Simulation summary

ordered Hf₀.₂₅Ti₀.₇₅ (Imm2) by GGA-PBE → mass density 7.163 g/cc, average nearest-neighbour interatomic distance 2.921 angstrom, lattice parameter a 3.027 angstrom, lattice parameter b 9.501 angstrom, c lattice constant 5.192 angstrom, average distance from Hf to its 12 nearest neighbors 2.984 angstrom
In₂GaAlSb₃As (Cm) by GGA-PBEsol → mass density 5.311 g/cc, average nearest-neighbour interatomic distance 2.604 angstrom, lattice parameter a 14.55 angstrom, lattice parameter b 4.398 angstrom, c lattice constant 7.611 angstrom, conventional unit cell angle β 100.1 deg
HfZrGe₂O₈ (Pm) by GGA-PBEsol → mass density 4.202 g/cc, average nearest-neighbour interatomic distance 1.831 angstrom, lattice parameter a 6.167 angstrom, lattice parameter b 3.841 angstrom, c lattice constant 9.059 angstrom, conventional unit cell angle β 90.00 deg
HfZrBr₇Cl (P1) by PBE+D3(BJ) → mass density 4.521 g/cc, average nearest-neighbour interatomic distance 2.527 angstrom, lattice parameter a 6.451 angstrom, lattice parameter b 6.620 angstrom, c lattice constant 7.811 angstrom, average Cl nearest-neighbor distance 2.480 angstrom